First-principles data

PBE0-1/3 run on ordered Sn0.25Si0.75AsS (P1) (remark: doubtful: it includes the strain energy of another functional's geometry) finished: enthalpy of mixing ΔH_mix from the P-1 end members SiAsS and SnAsS = 10.91 meV atom⁻¹